DFT results

polar orthorhombic (Pca2_1) ZrO2, Gd on 6.25% of cation sites, Sc on 6.25% of cation sites, compensating O vacancies on 3.12% of O sites, zero stress, single Zr28Gd2Sc2O62 SQS, single domain, axis 1 ∥ long axis, axis 3 ∥ P (fluorite reference)
functional: r²SCAN+rVV10
remark: not checked against measurements; a more distorted form of the stress-free polar phase is lower
e33: -1.22 C/m2
e31: -0.54 C/m2
e32: -1.67 C/m2
e15: -0.01 C/m2
e24: 0.75 C/m2

wurtzite AlN with La on 25% of the cation sites, stress-free, one quasi-random Al36La12N48 cell, single domain
functional: DFT-r2SCAN
remark: not checked against measurements
e33: 1.06 C/m2
e31: -0.67 C/m2
e15: -0.59 C/m2
clamped-film piezoelectric coefficient e31,f: -1.06 C/m2

wurtzite-structure Al0.67Sc0.33N with 50% of its cation sites occupied by Ga, fully relaxed, single Ga24Sc16Al8N48 SQS, single domain
functional: r²SCAN+rVV10
remark: not checked against measurements
e33: 1.89 C/m2
e31: -0.60 C/m2
e15: -0.26 C/m2
clamped-film piezoelectric coefficient e31,f: -1.64 C/m2

wurtzite-structure AlN with 25% of its cation sites occupied by Sb, fully relaxed, single Al36Sb12N48 SQS, single domain
functional: DFT-HSE06
remark: not checked against measurements
e33: 0.27 C/m2
e31: 0.24 C/m2
e15: -0.20 C/m2
clamped-film piezoelectric coefficient e31,f: 0.15 C/m2

wurtzite-structure Al0.67Sc0.33N with 8.33% of its cation sites occupied by B, (0001) film, -3% epitaxial strain, one Al28Sc16B4N48 SQS supercell, single-domain state
functional: r²SCAN+rVV10
remark: not checked against measurements
e33: 1.46 C/m2
e31: -0.72 C/m2
e15: -0.50 C/m2
clamped-film piezoelectric coefficient e31,f: -1.47 C/m2

o-ZrO2 (Pca2₁, polar), coherently strained (101) film, +3% biaxial, single ferroelectric domain, 1-axis long, 3-axis parallel to the fluorite-referenced polarization
functional: r²SCAN+rVV10
remark: not checked against measurements; functionals disagree widely
e33: -2.49 C/m2

o-HfO2 (Pca2₁, polar) with 1.56% of O sites vacant and uncompensated, (001) thin film biaxially strained by +2%, Hf32O63 simulation cell, single-domain state, x_1 along the long axis, x_3 along P measured from fluorite
functional: DFT-PBEsol
remark: not checked against measurements
e33: -2.07 C/m2
e31: -2.60 C/m2
e32: -1.69 C/m2
e15: -0.51 C/m2
e24: 0.51 C/m2

wurtzite GaN with 37.5% Mg and 12.5% W on the cation sublattice, fully relaxed, single Ga24Mg18W6N48 SQS, single domain
functional: DFT-HSE06
remark: not checked against measurements
e33: 1.43 C/m2
e31: -0.25 C/m2
e15: -0.19 C/m2
clamped-film piezoelectric coefficient e31,f: -0.89 C/m2

wurtzite-structure GaN with 8.33% of its cation sites occupied by Y, fully relaxed, single Ga44Y4N48 SQS, single domain
functional: DFT (LDA)
remark: not checked against measurements
e33: 1.18 C/m2
e31: -0.54 C/m2
e15: -0.33 C/m2
clamped-film piezoelectric coefficient e31,f: -0.94 C/m2

polar orthorhombic (Pca2_1) Hf0.5Zr0.5O2, Y on 3.12% of cation sites, Sc on 3.12% of cation sites, compensating O vacancies on 1.56% of O sites, zero stress, single Hf15Zr15YScO63 SQS, single domain, axis 1 ∥ long axis, axis 3 ∥ P (fluorite reference)
functional: DFT (LDA)
remark: not checked against measurements
e33: -1.46 C/m2
e31: -0.95 C/m2
e32: -1.36 C/m2
e15: -0.12 C/m2
e24: 0.74 C/m2

wurtzite GaN with 16.7% Zn and 16.7% Ti on the cation sublattice, (0001) film, 0% epitaxial strain, one Ga32Zn8Ti8N48 SQS supercell, single-domain state
functional: DFT-r2SCAN
remark: not checked against measurements
e33: 0.89 C/m2
e31: -0.38 C/m2
e15: -0.20 C/m2
clamped-film piezoelectric coefficient e31,f: -0.69 C/m2

wurtzite AlN with 6.25% Zn and 2.08% Mo on the cation sublattice, fully relaxed, single Al44Zn3MoN48 SQS, single domain
functional: DFT (LDA)
remark: not checked against measurements
e33: 1.73 C/m2
e31: -0.67 C/m2
e15: -0.34 C/m2
clamped-film piezoelectric coefficient e31,f: -1.25 C/m2

wurtzite AlN with In on 33.3% of the cation sites, stress-free, one quasi-random Al32In16N48 cell, single domain
functional: DFT-PBEsol
remark: not checked against measurements
e33: 1.30 C/m2
e31: -0.61 C/m2
e15: -0.40 C/m2
clamped-film piezoelectric coefficient e31,f: -1.02 C/m2

polar orthorhombic (Pca2_1) Hf0.5Zr0.5O2, Al on 3.12% of cation sites, Sc on 3.12% of cation sites, compensating O vacancies on 1.56% of O sites, zero stress, single Hf15Zr15AlScO63 SQS, single domain, axis 1 ∥ long axis, axis 3 ∥ P (fluorite reference)
functional: DFT-HSE06
remark: not checked against measurements
e33: -1.37 C/m2
e31: -2.10 C/m2
e32: -1.56 C/m2
e15: -0.32 C/m2
e24: 0.59 C/m2

polar orthorhombic (Pca21) Hf0.5Zr0.5O2 with Ta on 3.12% of the cation sites and N on 1.56% of the anion sites, zero stress, single Zr16Hf15TaO63N SQS, single domain, axis 1 ∥ long axis, axis 3 ∥ P (fluorite reference)
functional: DFT-r2SCAN
remark: not checked against measurements
e33: -1.36 C/m2
e31: -2.04 C/m2
e32: -1.72 C/m2
e15: -0.34 C/m2
e24: 0.71 C/m2

wurtzite AlN with Ca on 12.5% of the cation sites and Hf on 12.5% of the cation sites, stress-free, one quasi-random Al36Ca6Hf6N48 cell, single domain
functional: DFT-PBEsol
remark: not checked against measurements
e33: 2.04 C/m2
e31: -0.69 C/m2
e15: -0.30 C/m2
clamped-film piezoelectric coefficient e31,f: -1.75 C/m2

wurtzite Al0.75Sc0.25N with Y on 16.7% of the cation sites, (0001) film at 0% biaxial strain, one quasi-random Al28Sc12Y8N48 cell, single domain
functional: DFT-PBEsol
remark: not checked against measurements
e33: 2.73 C/m2
e31: -0.79 C/m2
e15: -0.30 C/m2
clamped-film piezoelectric coefficient e31,f: -2.81 C/m2

wurtzite GaN with 8.33% Mg and 8.33% Zr on the cation sublattice, (0001) film, +2% epitaxial strain, one Ga40Mg4Zr4N48 SQS supercell, single-domain state
functional: DFT-r2SCAN
remark: not checked against measurements
e33: 1.51 C/m2
e31: -0.28 C/m2
e15: -0.17 C/m2
clamped-film piezoelectric coefficient e31,f: -0.79 C/m2

o-Hf0.5Zr0.5O2 (Pca2₁, polar), (001) thin film under -3% epitaxial strain, equal biaxial, one Hf16Zr16O64 SQS supercell, single-domain, Cartesian 1 along the longest lattice vector of the polar cell, 3 along +P with fluorite as the zero of polarization
functional: DFT-r2SCAN
remark: not checked against measurements; functionals disagree widely
e33: -0.34 C/m2

columnar-ordered Sc-substituted wurtzite GaN (Sc on 50% of cation sites, filled columns parallel to the c axis), no applied stress or strain, Ga24Sc24N48 cell, mono-domain
functional: DFT (LDA)
remark: not checked against measurements
e33: 2.54 C/m2
e31: -0.64 C/m2
e15: -0.23 C/m2
clamped-film piezoelectric coefficient e31,f: -2.68 C/m2

wurtzite AlN with 12.5% In and 12.5% La on the cation sublattice, fully relaxed, single Al36In6La6N48 SQS, single domain
functional: DFT-r2SCAN
remark: not checked against measurements
e33: 1.50 C/m2
e31: -0.59 C/m2
e15: -0.50 C/m2
clamped-film piezoelectric coefficient e31,f: -1.13 C/m2

polar orthorhombic (Pca21) HfO2 with Ce on 6.25% of the cation sites, (001) thin film under +1% epitaxial strain, equal biaxial, one Hf30Ce2O64 SQS supercell, single-domain, Cartesian 1 along the longest lattice vector of the polar cell, 3 along +P with fluorite as the zero of polarization
functional: DFT-PBEsol
remark: not checked against measurements
e33: -1.71 C/m2
e31: -2.02 C/m2
e32: -1.52 C/m2
e15: -0.34 C/m2
e24: 0.59 C/m2

wurtzite-structure Al0.83Sc0.17N with 4.17% of its cation sites occupied by Lu, fully relaxed, single Al38Sc8Lu2N48 SQS, single domain
functional: r²SCAN+rVV10
remark: not checked against measurements
e33: 1.98 C/m2
e31: -0.69 C/m2
e15: -0.30 C/m2
clamped-film piezoelectric coefficient e31,f: -1.60 C/m2

o-Hf0.25Zr0.75O2 (Pca2₁, polar), zero stress, single Zr24Hf8O64 SQS, single domain, axis 1 ∥ long axis, axis 3 ∥ P (fluorite reference)
functional: r²SCAN+rVV10
remark: not checked against measurements
e33: -1.59 C/m2
e31: -1.64 C/m2
e32: -1.78 C/m2
e15: -0.25 C/m2
e24: 0.71 C/m2